YTiSbO6 (P-31c) was studied in r2SCAN meta-GGA, where its hull distance equals 20 meV per atom, its atomisation energy per atom equals 6.00 eV per atom, its density ρ equals 5.23 g/cm^3 and its ΔEf with SOC equals -2.837 eV per atom.